First-principles data

1. Re₂Mo₂WS₁₀ (No. 8), sheet, thickness 1 layer: PBE+D3(BJ) mean distance to the nearest neighbour 2.383 Å, height between the outermost atoms 3.256 Å, lattice constant a 3.100 Å, lattice constant b 28.02 Å
2. Si₃CSn₂(0 1 0) (No. 44), 11.8 Å thick film: DFT (PBEsol) mean distance to the nearest neighbour 2.228 Å, distance between the film's outermost nuclei 10.25 Å, shortest distance between two atoms 2.076 Å
3. Hf2CSi (Pmn21), (100) surface, 6.4 Å film: DFT (PBEsol) mean distance to the nearest neighbour 2.232 Å, distance between the film's outermost nuclei 5.730 Å, shortest distance between two atoms 2.063 Å
4. BN (Fmm2), sheet, 3 layers: rev-vdW-DF2 mean distance to the nearest neighbour 1.449 Å, height between the outermost atoms 6.618 Å, mean spacing of the layers 3.308 Å